Calculated properties

formula	symmetry	functional	calculated minimum direct band gap [eV]
CdZnS2	P3m1	HSE06@PBE	2.360